r2SCAN+rVV10 gives the reaction Hf* + 4 Cl* + CF3COOH(g) → Hf vacancy + HfCl3(CF3COO)(g) + HCl(g) at a top Hf atom (originally bonded to 4 O and 3 Cl) on chlorinated monoclinic HfO2(-111) surface at a Cl coverage of 9.2 nm⁻² (1.31 nm² cell) (remark: this method missed its lab check on which materials etch; includes the strain of a crowded layer; may include a rearrangement of the surface) an overall reaction energy per removed atom of 1.67 eV. r2SCAN+rVV10 predicts that ClF3 on the clean wurtzite ZnO(10-10) surface (coverage 0.75 per nm², intact) (remark: at best metastable, as a reacted form is lower in r2SCAN+rVV10) has a net Bader charge of the adsorbate of -0.43 e and an adsorption-induced change in vacuum level, ΔE_vac of 0.65 eV.